When the reaction Mg-O-H* + LaCp3 → Mg-O-La(C5H5)2* + CpH (next cycle's ligand exchange; following O-H* + MgCp2 → O-Mg(C5H5)* + CpH and then O-Mg(C5H5)* + H2O → O-Mg(OH)* + CpH; the grafted Mg is bonded to two O and one OH of the surface) on OH-terminated α-cristobalite SiO$_{2}$(101) with 4.9 OH nm⁻² as single silanols (1.63 nm² cell) is calculated with r2SCAN+rVV10 (remark: the reference surface relaxed to a lower form; the starting fragment isn't quite the equation's), the saddle-point distance R(H···C) of the bond formed in the reaction is 1.34 Å, the saddle-point distance R(La···O) of the bond formed in the reaction is 2.71 Å, the TS bond length of the scissile O-H bond is 1.31 Å, the La-C distance at the transition state (a bond that the reaction breaks, shortest of 5) is 2.96 Å, the La-C distance at the transition state (a bond that the reaction breaks, longest of 5) is 3.19 Å and the lower bound for the imaginary frequency ν‡ at the saddle point is 967 cm^-1.
We ran r2SCAN+rVV10//rev-vdW-DF2 on the elementary step CH$_{3}$C* + * → CH$_{2}$C* + H* on Ni$_{2}$Al$_{3}$(10$\bar{1}$1) with Al termination (remark: the same calculation in rev-vdW-DF2 missed its lab check) and found that its transition-state energy relative to the adsorbed reactant is 1.38 eV.
When a Zn atom (bonded to 4 O at 1.91 to 2.30 Å) in gallium zinc oxide (amorphous, 1 Ga per 5 Zn) (defect-free, quenched sample 7) is calculated with r2SCAN with semicore states (remark: such values missed their lab check; a learned potential made the glass), the nuclear quadrupole coupling constant C_Q of ⁶⁷Zn is 28.1 MHz.
When the complex formed by a W atom occupying a Hf lattice site and an O-site vacancy in m-HfO$_{2}$ (charge 0, spin 1, on the O site with 4 Hf at a mean 2.20 Å, about C1 symmetry, nucleus: O with 1 W at 2.16 Å and 3 Hf at 2.17 to 2.20 Å, 2.16 Å from the atom with the most spin) is calculated with HSE06 hybrid DFT, the smallest-magnitude principal value of the ¹⁷O hyperfine tensor is 0.87 MHz, the principal component of A(¹⁷O) with the second-largest magnitude is -2.00 MHz, the principal component of A(¹⁷O) with the largest absolute value is 6.85 MHz and the core contribution to the ¹⁷O Fermi contact term is 0.95 MHz.
We ran rev-vdW-DF2 on the reaction HCOOH* → COOH* + H* on Ru(0001) precovered with 5.9 O per nm² (1.02 nm² cell) (remark: this method missed its lab check on clean surfaces' barriers; the barrier may be too high, as the path starts above the reactants' lowest state; any barrier to entering the layer is left out) and found that its TS energy vs. gas-phase reactant is -0.16 eV.
We ran r2SCAN meta-GGA on orthorhombic antipolar HfO$_{2}$ (space group No. 61, Pbca) containing calcium on 6.25% and tungsten on 6.25% of its cation sites (stress-free, one quasi-random Hf28Ca2W2O64 cell) (remark: not checked against measurements) and found that its relative energy with respect to the ferroelectric Pca2_1 phase is -13.3 meV per formula unit.
When an O atom (bonded to 1 In, 1 Ga and 1 Zn; to 2 In, 1 Ga and 1 Zn without the defect; 2.81 Å from the defect) at an O vacancy holding two H (charge 0; as two H on metals; the missing O was bonded to 1 In and 2 Ga; nearest metals Ga at 2.0 Å, In at 2.1 Å, Ga at 2.5 Å, In at 3.0 Å and Ga at 3.4 Å) in amorphous 2:3:1 indium-gallium-zinc oxide is calculated with HSE06 on r2SCAN geometries (remark: such values missed their lab check; a learned potential made the glass), the ¹⁷O C_Q is -3.47 MHz.
When a Ga atom (bonded to 5 O; 3.77 Å from the defect) at interstitial H (charge +1; as a hydroxyl; nearest metals Ga at 2.3 Å, Ga at 2.6 Å, Ga at 2.7 Å, Ga at 2.7 Å and Ga at 2.9 Å) in amorphous Ga2O3 is calculated with LAK on r2SCAN geometries (remark: such values missed their lab check; a learned potential made the glass), the C_Q(⁷¹Ga) is -16.9 MHz.
When gaseous WO2Cl2 (name: dichlorodioxotungsten) is calculated with binary-encounter-Bethe (BEB) theory on G0W0 levels//ωB97X-D3(BJ) (remark: not checked against measurements), the k$_{iz}$ (Maxwellian, T$_{e}$ = 2 eV) is 1.3e-16 m³/s, the k$_{iz}$ (Maxwellian, T$_{e}$ = 3 eV) is 1.6e-15 m³/s, the k$_{iz}$ (Maxwellian, T$_{e}$ = 5 eV) is 1.3e-14 m³/s and the k$_{iz}$ (Maxwellian, T$_{e}$ = 10 eV) is 8.1e-14 m³/s.
We ran r2SCAN+rVV10 on the reaction Si-O + HCl → Si-Cl + H-O of one molecule with one Si-O bond in BPSG with an atomic ratio B:P:Si = 3:2:14 (modeled as Si$_{28}$B$_{6}$P$_{4}$O$_{75}$) (at one 1.61 Å bond picked as typical, with the attacked Si bonded to 4 O, and the leaving O to 2 Si at an angle of 147° to the bond) (remark: the glass is a bond-switching model; the highest of 2 saddles; rough, as the saddle's unstable mode wasn't resolved) and found that its ΔE$_{ZPE}$ at the TS (vs. free gas + empty glass) is 0.13 eV.
We ran r2SCAN meta-GGA on a hydroxyl's H at interstitial H (charge -1; with two electrons trapped on metals) in indium zinc oxide (amorphous, 5 In per 1 Zn) (remark: such values missed their lab check, which had only other elements; a learned potential made the glass; most sites may ionize in a larger cell; some sites aren't minima in HSE06; most sites include a lasting rearrangement of the glass; most sites are probably less stable than at charge +1) and found that its unsigned quadrupolar coupling C_Q of the ²H nucleus, average of 29 sites is 0.214 MHz, its smallest ²H NMR quadrupolar coupling magnitude C_Q in a set of 29 sites is 0.104 MHz, its largest ²H NMR quadrupolar coupling magnitude C_Q in a set of 29 sites is 0.283 MHz, its ²H C_Q magnitude std. dev. (1σ, 29 sites) is 0.052 MHz, its mean abs(C_Q) for ²H over the 7 sites whose O is coordinated to 2 In + 1 Zn is 0.202 MHz and its size of the quadrupole coupling C_Q of ²H, mean over the 12 sites where its O is bonded to 3 In is 0.227 MHz.
We ran PBEsol at r2SCAN's lattice on the complex formed by a C-site vacancy and a H interstitial defect in 3C-SiC (3C polytype, charge 0, C2v symmetry) and found that its interatomic distance d_H–Si from the defect H, averaged over 2 adjacent Si atoms is 1.642 Å.
We ran PBEsol on r2SCAN geometries on Nb on Hf's site (2.2 Å into the monoclinic HfO2(001) from the electrode's outer plane; nearest its centre are Nb at 0.0 Å, O at 1.9 Å and O at 2.0 Å) in a stack of monoclinic HfO$_{2}$(001) film with Ti$_{3}$AlC(001) top and bottom electrodes (remark: atoms' shifts narrowly missed their lab check; one small model of the interface; the stack's own moments are left out) and found that its defect-induced O 1s BE shift in the initial-state approximation (one atom, 3.2 Å from the defect center) is -0.46 eV, its defect-induced O 1s BE shift in the initial-state approximation (one atom, 3.4 Å from the defect center) is -0.81 eV, its initial-state ΔBE(Hf 4f) due to the defect (avg. of 2 atoms, 3.5 Å from defect center) is -0.16 eV, its defect-induced O 1s BE shift without final-state effects (one atom 3.7 Å from the defect center, lower signed value of the 2 site types there) is -0.08 eV, its initial-state contribution to the defect-induced O 1s binding-energy shift ΔE$_{B}$ of an individual atom 3.7 Å from the defect center (algebraically higher of 2 distinct shifts at that distance) is -0.01 eV and its defect-induced Hf 4f BE shift without final-state effects (one atom 3.7 Å from the defect center, lower signed value of the 2 site types there) is -0.23 eV.
When gaseous AlMe2(iPr) (name: isopropyldimethylaluminium) is calculated with binary-encounter-Bethe (BEB) theory on G0W0 levels//ωB97X-D3(BJ) (remark: not checked against measurements), the total electron ionization cross section at 70 eV is 19.2 Å², the total electron ionization cross section at 100 eV is 18.3 Å², the total electron ionization cross section at 200 eV is 14.1 Å², the total electron ionization cross section at 500 eV is 8.05 Å² and the total electron ionization cross section at 1000 eV is 4.83 Å².
When a Ga atom (with a share of the trapped electrons; neighbours O at 1.88, 2.00, 2.08 and 2.13 Å; nearest metal In at 2.86 Å; 1.88 Å from the defect) at an O vacancy holding one H (charge -1; as H on metal; the missing O was bonded to 2 In and 1 Ga; nearest metals In at 1.9 Å, Ga at 1.9 Å, In at 2.4 Å, Zn at 2.6 Å and Zn at 3.3 Å) in amorphous 2:1:3 indium-gallium-zinc oxide is calculated with LAK on r2SCAN geometries (remark: such values missed their lab check; a learned potential made the glass; it may ionize in a larger cell; metals trap two of the electrons, and in HSE06 such forms are almost never as stable as charge +1; the sign means little, as η is near 1), the C_Q(⁷¹Ga) is -14.2 MHz and the electric field gradient asymmetry parameter is 0.93.
When the reaction HfCp2(NH)Cl2* → HfCp2(NH)Cl* + Cl* on Hf/N-terminated HfN(100) is calculated with harmonic transition-state theory on rev-vdW-DF2 (remark: this method missed its lab check on barriers; the saddle has no imaginary mode on a rigid slab), the decadic logarithm of the forward rate coefficient in s⁻¹ at 200 °C is 9.0, the decadic logarithm of the forward rate coefficient in s⁻¹ at 300 °C is 9.5, the decadic logarithm of the forward rate coefficient in s⁻¹ at 400 °C is 9.8 and the log10 of the reverse rate constant in s⁻¹ at 300 °C, per site at unit coverages is 2.6.